Simulation summary

Formula	Symmetry	System	Functional	Result
ScTiAu4Al2	P4/mmm	-	r²SCAN	calculated energy band gap 0.0 eV
FeIr$_2$Cd$_3$	P4/mmm	at the lattice parameters of FeIr$_2$Al$_3$	BEEF-vdW	average DOS within approximately ±0.2 eV of the Fermi level 0.583 states/eV per atom; spin polarization near the Fermi level -52.92 %; maximum local spin moment 2.266 μ_B
P$_2$SSe$_2$	C2/m	-	r2SCAN+D3(BJ)	calculated direct gap E$_g$,dir 0.631 eV
Cs$_2$SrMnI$_4$Br$_2$	I4/mmm	-	r²SCAN	net magnetic moment μ 0.5 μB per atom